Simulation summary

Formula, Case, Method, Remark, Result
low-density amorphous InGaZnO₄ (4.75 g/cm³), "O atom (neighbours Zn at 2.05 Å (which has 4 O), In at 2.17 Å (5 O), In at 2.19 Å (3 O), In at 2.30 Å (6 O); 2.94 Å from the defect) at an O vacancy (charge 0; the missing O was bonded to 2 In and 1 Zn; nearest metals In at 1.8 Å, Zn at 2.2 Å, In at 2.5 Å, Ga at 3.3 Å and In at 3.6 Å)", LAK with a full core hole on r2SCAN geometries, such values missed their lab check; a learned potential made the glass; includes a lasting rearrangement of the glass, oxygen K-edge absorption threshold shift ΔE relative to the same atom in the absence of the defect -0.24 eV; O K-edge XAS centroid shift vs. the same atom in the defect-free structure -0.02 eV
amorphous In-Ga-Zn oxide (In:Ga:Zn = 1:3:2), O atom (of those within 4 Å) whose 1s level changes most at an O vacancy (charge +2), r2SCAN with a full core hole, such values missed their lab check; a learned potential made the glass; some sites include a lasting rearrangement of the glass, "avg. O K-edge XAS ΔE_onset (5 sites bonded to 2 Ga + 1 Zn, ref. same atom without defect) -0.46 eV; shift of the onset of the O K-edge absorption (relative to the same atom without the defect, mean over the 3 sites where it's bonded to 3 Ga) -0.14 eV; shift of the onset of the O K-edge absorption (relative to the same atom without the defect, mean over the 3 sites where it's bonded to 1 In, 2 Ga and 1 Zn) 0.41 eV; ⟨ΔE_centroid⟩ (O K-edge XAS, same atom with defect minus without, mean over 16 sites) -0.07 eV; first-moment (centroid) shift ΔE of the O K-edge absorption versus the same atom in the defect-free host, lowest of 16 sites -0.66 eV; first-moment (centroid) shift ΔE of the O K-edge absorption versus the same atom in the defect-free host, highest of 16 sites 0.44 eV"
amorphous indium-gallium oxide (1:1 In:Ga), "O atom (neighbours Ga at 1.87 Å (which has 5 O), Ga at 1.89 Å (5 O), In at 2.07 Å (5 O); 3.64 Å from the defect) at an O vacancy (charge +2; the missing O was bonded to 3 In; nearest metals In at 1.9 Å, In at 2.3 Å, In at 2.4 Å, In at 3.1 Å and Ga at 3.2 Å)", LAK with a full core hole on r2SCAN geometries, such values missed their lab check; a learned potential made the glass, oxygen K-edge absorption threshold shift ΔE relative to the same atom in the absence of the defect -0.84 eV; O K-edge XAS centroid shift vs. the same atom in the defect-free structure 0.34 eV